[hybrid DFT (HSE06)] β-silicon nitride (P6₃/m, No. 176), Si-on-N antisite paired with a vacant N site, charge +1, spin 1/2, on the N site with 3 Si at a mean 1.73 Å and the N site with 3 Si at a mean 1.74 Å, about C1 symmetry, nucleus: N with 3 Si at 1.71 to 1.73 Å, 1.73 Å from the atom with the most spin: ¹⁴N HFC principal value Aii (lowest in magnitude) = 16.9 MHz, ¹⁴N HFC principal value Aii (second largest in magnitude) = 17.2 MHz, ¹⁴N hyperfine A-tensor eigenvalue with the largest absolute value = 24.5 MHz, core spin-polarisation contribution to the ¹⁴N Fermi contact term = -1.88 MHz
[hybrid DFT (HSE06)] wurtzite GaN (P63mc), O on N's site next to a vacancy of Ga, charge 0, spin 1, about Cs symmetry, nucleus: N with 3 Ga at 1.87 to 1.88 Å, 3.44 Å from the atom with the most spin (remark: the ground state is unsure): ¹⁴N HFC principal value Aii (lowest in magnitude) = 5.36 MHz, ¹⁴N HFC principal value Aii (second largest in magnitude) = 5.80 MHz, ¹⁴N hyperfine A-tensor eigenvalue with the largest absolute value = 14.5 MHz, core spin-polarisation contribution to the ¹⁴N Fermi contact term = -3.10 MHz